Simulation summary

We ran r2SCAN+rVV10 on C6H16CdN2O11 (space group C2/c) and found that its single-crystal elastic constant C11 is 31.4 GPa, its single-crystal elastic constant C12 is 14.1 GPa, its single-crystal elastic constant C13 is 14.8 GPa, its single-crystal elastic constant C22 is 45.6 GPa, its single-crystal elastic constant C23 is 21.7 GPa and its single-crystal elastic constant C33 is 38.0 GPa.

When the 119Sn nuclear gamma resonance (NGR) spectrum of Y3Rh9Sn3Si2 (space group P-62m) is calculated with r2SCAN, the Sn isomer shift δ (vs. CaSnO3 or SnO2) is 1.43 mm/s, the quadrupolar splitting for Sn is -0.37 mm/s, the zz component of the Sn electric-field-gradient tensor in its principal axis system is 4.29 ×10²¹ V/m² and the η_Q(Sn) is 0.44.

When AgTa4S8 (space group P63/mmc) is calculated with r2SCAN, the mean Ag Bader volume is 18.3 Å3, the mean Ta Bader volume is 12.8 Å3 and the mean S Bader volume is 23.7 Å3.

We ran r2SCAN on Sr2RhGa6 (space group P-3m1) and found that its ε″ (interband, 3 eV) is 12 and its ε″ (interband, 5 eV) is 6.3.

When Ca3Pt3CuAs4 (space group Pmmm) is calculated with r2SCAN, the calculated bandgap energy is 0.0 eV.

When rubidium calcium chloride (space group I4/mcm) is calculated with r2SCAN+rVV10, the mean Bader charge on rubidium atoms is 0.88 e, the mean Bader charge on calcium atoms is 1.59 e and the mean Bader charge on chlorine atoms is -0.82 e.

We ran r2SCAN on MnRu3Al2 (space group Cmmm) and found that its reflectivity (450 nm) is 49 %, its reflectivity (550 nm) is 45 %, its reflectivity (633 nm) is 50 % and its reflectivity (650 nm) is 51 %.

We ran HSE06 on lacunar spinel GaNb4Se8 and found that its maximum magnitude of the atomic-sphere moment μ(Nb) is 0.83 μB.

When n = 3 Ruddlesden-Popper Ca4Mn3O10 is calculated with r2SCAN+U, the mean Bader charge on calcium atoms is 1.59 e, the mean Bader charge on manganese atoms is 2.01 e and the mean Bader charge on oxygen atoms is -1.24 e.

When ScPd2Au (space group Pmmn) is calculated with r2SCAN, the shear elastic modulus is 47.4 GPa, the tensile modulus is 129 GPa, the transverse contraction ratio is 0.36, the volumetric mass density is 11.4 g/cm³, the bulk modulus (K) is 152 GPa and the universal anisotropy is 0.36.

When La2IrCu2 (space group C2/m) is calculated with r2SCAN, the number of 3d electrons per copper atom in filled states is 9.7 and the DOS-weighted average of E − E_F over occupied Cu 3d states is -3.00 eV.

When Ba2SrZn2P4 (space group C2/m) is calculated with r2SCAN+rVV10, the mean Ba Bader volume is 26.2 Å3, the mean Sr Bader volume is 19.0 Å3, the mean Zn Bader volume is 14.9 Å3 and the mean P Bader volume is 29.7 Å3.

When Ag5Au2Ge (space group Pbam) is calculated with r2SCAN, the ε″ (interband, 0.5 eV) is 114, the ε″ (interband, 0.75 eV) is 68, the ε″ (interband, 1 eV) is 44, the ε″ (interband, 1.25 eV) is 28, the ε″ (interband, 1.5 eV) is 21 and the ε″ (interband, 2 eV) is 13.

We ran r2SCAN on TlAg6F12 (space group R-3) and found that its total magnetic moment per atom is 0.2 μ_B/atom.

We ran r2SCAN+SOC on CsBa2Cr2F11 (space group I4/mmm) and found that its local orbital moment on Cr for spin quantisation along the c axis is -0.024 μB and its orbital magnetic moment of chromium with spins along the a axis is -0.025 μB.

We ran r2SCAN+rVV10 on CdSnSb2 (space group I-42d) and found that its Re ε_r at 633 nm wavelength is 8.1 and its imaginary part of the dielectric function at 633 nm is 11.

We ran r2SCAN+rVV10 on K2CuNbS4 (space group Fddd) and found that its number of 3p electrons per potassium atom in filled states is 6.0, its occupied K 3p band centre relative to the VBM is -13.46 eV, its number of 3d electrons per copper atom in filled states is 9.7, its occupied Cu 3d band centre relative to the VBM is -1.85 eV, its number of 4d electrons per niobium atom in filled states is 4.0 and its number of 3p electrons per sulfur atom in filled states is 4.7.

We ran r2SCAN on Ca6Ga5 (space group Immm) and found that its mean Ca Bader volume is 16.1 Å3 and its mean Ga Bader volume is 38.8 Å3.

We ran r2SCAN+rVV10 on Rb3GeCl7 (space group P4/mbm) and found that its hole effective mass in the ab plane is 8.2 m_0 and its m_h* along c is 14 m_0.

When Ag4SF3 (space group P2/c) is calculated with r2SCAN, the unscreened Drude plasma energy is 1.62 eV, the minimum principal-axis bare plasma energy ħω_p,min is 1.03 eV, the ħω of the lowest plasmon is 1.66 eV, the extent of the optically clear region above the plasmon energy is 0.00 eV, the solar-weighted absorptance of an optically thick sample is 74 % and the daylight transmittance of a 10 nm film is 73 %.

We ran r2SCAN on Cr4Se3S3 (space group R3) and found that its number of 3d electrons per chromium atom in filled states is 4.7, its occupied Cr 3d band centre relative to the VBM is -2.37 eV, its number of 4p electrons per selenium atom in filled states is 4.6, its occupied Se 4p band centre relative to the VBM is -2.93 eV, its number of 3p electrons per sulfur atom in filled states is 4.7 and its occupied S 3p band centre relative to the VBM is -3.35 eV.

We ran r2SCAN+U on ZnMn3(P2O7)2 (space group P21/c) and found that its opposite-spin valence band edge below the VBM is 0.27 eV and its opposite-spin conduction band edge above the CBM is 0.09 eV.

We ran r2SCAN+U on Ca2NiTiO6 (space group R-3) and found that its hull distance is 52 meV/atom and its volumetric mass density is 4.47 g/cm³.

We ran r2SCAN on CaPdGa (space group Pnma) and found that its zz component of the Ca electric-field-gradient tensor in its principal axis system is 0.99 ×10²¹ V/m², its η_Q(Ca) is 0.29, its absolute value of eQV_zz/h at the calcium nucleus is 0.974 MHz, its highest Ca NQR frequency is 0.207 MHz, its zz component of the Pd electric-field-gradient tensor in its principal axis system is 6.17 ×10²¹ V/m² and its η_Q(Pd) is 0.03.